optB86b-vdW run on a bilayer of α-In2Se3 (fourfold side down) on α-In2Se3 (fourfold side up) midway between AcBbA BcCaB and AcBbA CaAbC stacking, at +1% biaxial strain, sites lettered from the bottom, anions in capitals (remark: not checked against measurements; a layer's own planes slip at some shifts, so it may keep its form only by symmetry; sensitive to the choice of valence shells) finished: total energy with respect to the AcBbA BcCaB configuration = 22.41 meV per unit cell, interlayer distance between facing atomic planes = 3.152 angstrom